Formula, System, Theory, Remark, Result
"silanol-terminated SiO2(101) in the α-cristobalite structure, αOH = 4.9 OH/nm² (single silanols only)", "reaction O-Ni(C5H5)* + HCOOH → O-Ni(O2CH)* + CpH (co-reactant's ligand exchange; following O-H* + NiCp2 → O-Ni(C5H5)* + CpH; the grafted Ni is bonded to one O of the surface), surface cell area 1.63 nm²", transition-state theory on HSE06-D3(BJ)//r2SCAN+rVV10, r2SCAN+rVV10 missed its lab check on barriers; a barrierless path may exist; a higher saddle may lie on the way; a spin crossing wasn't calculated; the products lie above the transition state, "log₁₀ of the first-order rate constant for reaction from the adsorbed state, in s⁻¹, at 300 °C 1.8; log₁₀ of the first-order rate constant for reaction from the adsorbed state, in s⁻¹, at 400 °C 3.3"
β-Si3N4(0001) with respective NH2 and NH surface densities of 6.0 and 6.0 nm⁻², "reaction Al-N-H* + TiCl4 → Al-N-TiCl3* + HCl (next cycle's ligand exchange; following N-H* + AlMe3 → N-AlMe2* + CH4 and then N-AlMe2* + NH3 → N-AlMe(NH2)* + CH4 and then N-AlMe(NH2)* + NH3 → N-Al(NH2)2* + CH4; the grafted Al is bonded to one N and two NH2 of the surface), 1.50 nm² surface cell", transition-state theory on rev-vdW-DF2//r2SCAN+rVV10, r2SCAN+rVV10 missed its lab check on barriers; the products lie above the transition state, log10 of the first-order rate constant in s⁻¹ for barrier crossing from the adsorbed state at 100 °C -2.6; log10 of the first-order rate constant in s⁻¹ for barrier crossing from the adsorbed state at 200 °C 0.7; log10 of the first-order rate constant in s⁻¹ for barrier crossing from the adsorbed state at 300 °C 2.8; log10 of the first-order rate constant in s⁻¹ for barrier crossing from the adsorbed state at 400 °C 4.2